ScGa₃In₂N₆ (space group Pm, monoclinic) by PET-OMat-S (machine-learned potential) (remark: doubtful: the cell and its end members may not have kept one structure) => energy of mixing ΔE_mix (reference states: Sc₂InN₃ and Ga₂InN₃, both in space group P21/m) 79.24 meV/atom